We ran DFT-r2SCAN on triclinic Ni<sub>4</sub>CuAl [P-1, no. 2] and found that its average volume per atom is 11.0 Å3/atom.